DFT results

| Compound | Space group | System | Theory | Result |
|---|---|---|---|---|
| CaCu5-type LaCu5 | P6/mmm, no. 191 | - | LDA | near-Fermi-level density of states (DOS, window half-width ≈ 0.2 eV) 0.667 states/eV per atom |
| Ge2SiC | P-4m2, no. 115 | [001] axis strained uniaxially by -2% | PBE | near-Fermi-level density of states (DOS, window half-width ≈ 0.2 eV) 0.051 states/eV per atom |
| LaPb3 | Pm-3m, no. 221 | - | LDA | near-Fermi-level density of states (DOS, window half-width ≈ 0.2 eV) 0.679 states/eV per atom |
| VZn3 | Pm-3m, no. 221 | - | PBEsol | near-Fermi-level density of states (DOS, window half-width ≈ 0.2 eV) 0.480 states/eV per atom; Fermi velocity averaged over the Fermi surface 3.709 10⁵ m/s; shear modulus (VRH average) 75.04 GPa; VRH-averaged elastic modulus E 189.9 GPa; elastic tensor component C11 201.1 GPa; elastic tensor component C12 101.6 GPa |